r²SCAN+rVV10 run on ZrNbSe₄ (C2/m, monoclinic) finished: interband contribution to ε_2 at 0.5 eV = 3.0, interband contribution to ε_2 at 0.75 eV = 7.4, interband contribution to ε_2 at 1 eV = 9.2, interband contribution to ε_2 at 1.25 eV = 11, interband contribution to ε_2 at 1.5 eV = 12, interband contribution to ε_2 at 2 eV = 7.9
r²SCAN+rVV10 run on N₂BrCl (C2/c, monoclinic) finished: electron DOS effective mass = 15 m_e, conduction-band effective DOS at 300 K = 1.5e+21 cm^-3, spacing of the two lowest CBs = 0.01 eV, valence-band hole effective mass = 1.8 m_e, m*_DOS,h = 3.3 m_e, effective density of states in the valence band at 300 K = 1.5e+20 cm^-3
r2SCAN run on TiFePdGa (F-43m, cubic) finished: Ti 3d electron count per atom (filled states) = 2.8, Ti 3d-band center vs. E_F (occupied states) = -2.11 eV, Fe 3d electron count per atom (filled states) = 6.9, Fe 3d-band center vs. E_F (occupied states) = -1.75 eV, Pd 4d electron count per atom (filled states) = 9.2, Pd 4d-band center vs. E_F (occupied states) = -4.21 eV
r2SCAN run on BaNdReN4 (P21/m) finished: electron DOS effective mass = 2.4 m_e, conduction-band effective DOS at 300 K = 9.3e+19 cm^-3, spacing of the two lowest CBs = 0.23 eV, valence-band hole effective mass = 3.3 m_e, m*_DOS,h = 5.0 m_e, effective density of states in the valence band at 300 K = 2.8e+20 cm^-3
r²SCAN+rVV10 shifted to the HSE06 gap run on C₇H₈CdN₄O₅S (P2₁, monoclinic) finished: refractive index at 589 nm in a direction 51° from the a axis = 1.57, refractive index for 589 nm light polarised parallel to the b-axis = 1.82, refractive index (589 nm, 37° from c) = 1.86
r2SCAN run on Ba2Sr2Pd (P4/mmm) finished: modulus of the palladium nuclear quadrupole coupling e²Qq/h = 38.1 MHz, frequency of the uppermost Pd NQR line = 11.4 MHz
r²SCAN+rVV10 run on UHfSe₄ (C2/m, monoclinic) finished: modulus of the U atomic spin moment with SO coupling = 1.84 μB, total spin magnetization with SOC = 1.90 μB per formula unit
r2SCAN run on LiAcPt2Si2 (P-3m1) finished: electric field gradient V_zz at Si = -1.86 ×10²¹ V/m², silicon electric field gradient (EFG) asymmetry parameter = 0.00
r²SCAN+rVV10 run on UOBr3 (P42/mnm) finished: electron DOS effective mass = 12 m_e, conduction-band effective DOS at 300 K = 1e+21 cm^-3, separation between the lowest conduction band and the next one of the same spin = 0.00 eV, m*_DOS,h = 35 m_e, effective density of states in the valence band at 300 K = 5.1e+21 cm^-3, energy separation to the next valence band of the same spin = 0.00 eV
r2SCAN run on La2NiIr (P21/m) finished: d_NN(Ni–Ir) = 2.73 angstrom, d_NN(La–Ir) = 2.93 angstrom
r2SCAN run on Ba2AuIn2 (Amm2) finished: mean atomic volume = 33.7 A^3/atom
r2SCAN run on Sc₃Hf₃FeBi₂ (P-62m, hexagonal) finished: magnetization = 0.18 T, spin polarisation at the Fermi level = 49 %